We ran mTASK on Al$_2$LuCNO [R$\bar{3}$m, #166] and found that its calculated E$_g$^dir is 2.182 eV.
When Ba$_2$AsVN$_4$ [P4mm, #99] is calculated with GGA-PBEsol (remark: doubtful), the ΔE$_f$ is -0.66 eV atom⁻¹.